Computed values

| Crystal | Symmetry | System | Method | Remark | Result | measured |
|---|---|---|---|---|---|---|
| HfGeO4 | I4_1/amd | - | r2SCAN meta-GGA | - | density 7.515 g/cm³; mean distance to the nearest neighbour 1.804 Å; lattice constant a 6.671 Å; lattice constant c 6.258 Å; mean distance from Ge to its 4 nearest neighbours 1.742 Å | - |
| IrHfSi2 | Pmn2_1 | - | PET-OMat-S (machine-learned potential) | - | lowest optical phonon at the zone centre (negative if imaginary) 82.03 cm⁻¹ | - |
| Al8Pt3Ni | Pm-3m | - | HSE06 hybrid DFT | without LO-TO splitting | top optical phonon 334 cm-1 | - |
| Nb2PtAl3 | Cmmm | +1% biaxial strain in the (001) plane | PET-OMAD-S (machine-learned potential) | - | energy relative to the unstrained cell 2.199 meV/atom; mean in-plane stress, positive in tension 2.213 GPa | - |
| Zn2SiO4 | Fd-3m | - | HSE06 hybrid DFT | - | calculated smallest direct gap 4.549 eV | Zn2SiO4 (willemite, R-3): band gap = 5.4 eV |
| TiAgNa2F7 | Cm | - | GGA-PBEsol | - | density 3.829 g/cm³; mean distance to the nearest neighbour 2.032 Å; lattice constant a 7.517 Å; lattice constant b 7.475 Å; lattice constant c 5.183 Å; β of the conventional cell 94.49 ° | - |
| HfSi | Cmcm | - | r2SCAN+SOC | - | density of states within about 0.2 eV of the Fermi level 0.229 states/eV per atom | - |
| KLaS2 | R-3m | +3% uniaxial strain along [1-100] | r2SCAN meta-GGA | - | lowest optical phonon at the zone centre (negative if imaginary) 91.36 cm⁻¹; mean electronic relative permittivity 4.336; long-wavelength refractive index (mean over directions) 2.082 | - |
| Ba2IrZnO6 | Fm-3m | +2% biaxial strain in the (001) plane | SCAN+rVV10 | not the ground state | net moment 0.30 μB/atom | - |
| AlPd2V | Fm-3m | - | AM05 | not the ground state | volume 14.3 Å³/atom | - |
| SnCdMg2S4 | R3m | - | GGA-PBEsol | - | elastic constant C13 53.15 GPa; elastic constant C33 124.5 GPa; elastic constant C44 40.84 GPa; Poisson's ratio (Hill average) 0.287; longitudinal speed of sound in a polycrystal 5.362 km/s; transverse speed of sound in a polycrystal 2.931 km/s | - |
| Co5Rh | P4/mmm | - | SevenNet-l3i5 (machine-learned potential) | - | volume 11.4 Å³/atom | - |